Computed values

According to DFT (r2SCAN), tetragonal Ac2MnO2Se2 (space group P-4m2, tetragonal) has an energy of formation of -2.69 eV per atom.
At the DFT (r2SCAN) level, trigonal zinc(II) oxide (ZnO) (space group P3m1, trigonal) shows an energy of formation of -1.63 eV per atom. Experimentally, ZnO (zincite, P63mc) has a formation enthalpy of -348.3 kJ/mol (298 K).